crystal; space group; system; method; remark; result
TiV2N; P4/nmm; (100) surface, 9.0 Å film; r2SCAN+D3(BJ)-ATM; -; density of states within about 0.2 eV of the Fermi level 0.841 states/eV per atom
NbMo4; Fmmm; -; DFT-r2SCAN; -; density of states within about 0.2 eV of the Fermi level 0.523 states/eV per atom
BaPd2Ga intermetallic; P6_3/mmc; -; DFT-HSE06; -; density of states within about 0.2 eV of the Fermi level 0.411 states/eV per atom
VMnFeAl intermetallic; F-43m; (110)-oriented surface, 8.0 Å film; DFT-r2SCAN; doubtful; "density of states within about 0.2 eV of the Fermi level 0.708 states/eV per atom; spin polarisation near the Fermi level -27.32 %; largest spin moment on one atom 3.570 μB"
Co3PtNi2 intermetallic; C2/m; (100)-oriented surface, 11.4 Å film; N12; -; "density of states within about 0.2 eV of the Fermi level 1.264 states/eV per atom; spin polarisation near the Fermi level -74.84 %; largest spin moment on one atom 1.789 μB"
NiWP2 (nickel tungsten phosphide); P6_3/mmc; (10-10)-oriented surface, 8.6 Å film; DFT-PBEsol; -; density of states within about 0.2 eV of the Fermi level 0.567 states/eV per atom
CoNi2Te2 (cobalt nickel telluride); Ibam; (010)-oriented surface, 5.2 Å film; DFT-PBEsol; -; density of states within about 0.2 eV of the Fermi level 1.194 states/eV per atom
YScAuAg; P4mm; (110) surface, 7.3 Å film; DFT-r2SCAN; -; density of states within about 0.2 eV of the Fermi level 0.879 states/eV per atom
IrRh3 intermetallic; -; (111)-oriented film, about 11 Å thick, with Pt for the outermost Ir; DFT-r2SCAN; -; density of states within about 0.2 eV of the Fermi level 1.285 states/eV per atom
ScIrGa intermetallic; Pnma; (100)-oriented surface, 12.6 Å film; DFT-r2SCAN; -; density of states within about 0.2 eV of the Fermi level 0.602 states/eV per atom
SrCaAg2 intermetallic; -; (110)-oriented film, about 11 Å thick, with Ba for the outermost Ca; BEEF-vdW; -; density of states within about 0.2 eV of the Fermi level 0.869 states/eV per atom
Ta2RuN3 (tantalum ruthenium nitride); P-62m; -; DFT-PBEsol; -; "density of states within about 0.2 eV of the Fermi level 0.467 states/eV per atom; shear modulus (Hill average) 97.80 GPa; Young's modulus (Hill average) 267.4 GPa; elastic constant C11 444.6 GPa; elastic constant C12 335.4 GPa; elastic constant C13 178.6 GPa"
Pd6AuZn2; Fmmm; (010) surface, 10.9 Å film; DFT-PBEsol; -; density of states within about 0.2 eV of the Fermi level 0.614 states/eV per atom
HfZr2Rh2NiAl3 (010) surface; Amm2; 18.2 Å film; DFT-HSE06; -; density of states within about 0.2 eV of the Fermi level 0.441 states/eV per atom
RuAgCu2 intermetallic; P3m1; -; BEEF-vdW; -; "density of states within about 0.2 eV of the Fermi level 0.747 states/eV per atom; mean Fermi velocity 4.484 10⁵ m/s; spin polarisation near the Fermi level 4.31 %; largest spin moment on one atom 0.444 μB"
Sc2NiAl4Ge2 (scandium nickel aluminum germanide); I4/mmm; (101)-oriented surface, 7.8 Å film; DFT (LDA); doubtful; density of states within about 0.2 eV of the Fermi level 0.472 states/eV per atom